hexagonal AlRuNb (P6̄m2, #187) | WC | E_f -0.28 eV per atom
tetragonal MoCs₂OI₅ (I4mm, #107) | HSE06 (remark: not the ground state) | E_f -1.25 eV per atom
tetragonal Pd₆WMg (P4/mmm, #123) | PBEsol | E_f -0.33 eV per atom
RbNaNb2O6 (Pm) | MACE-MPA-0 (machine-learned potential) | E_f -2.55 eV per atom
Ga3PAs2 (I4/mmm) | PBEsol | E_f -0.05 eV per atom
trigonal Na₂KCsTe₂ (P3̄m1, #164) | r2SCAN | E_f -1.20 eV per atom
monoclinic GaAlIn₂S₄ (C2, #5) | HSE06 (remark: doubtful: it includes the strain energy of another functional's geometry) | E_f -0.76 eV per atom
LaPdAs (I41md) | SevenNet-0 (machine-learned potential) | E_f -1.25 eV per atom
orthorhombic AlAg₂Ca₃ (Cmmm, #65) | WC | E_f -0.30 eV per atom
orthorhombic WTiB (Cmcm, #63) | TM | E_f -0.62 eV per atom
tetragonal CuLaS₂ (P4̄2₁m, #113) | r2SCAN | E_f -1.58 eV per atom
monoclinic Ga₂Ca₂SrAs₄ (C2/m, #12) | WC (remark: doubtful: it includes the strain energy of another functional's geometry) | E_f -0.86 eV per atom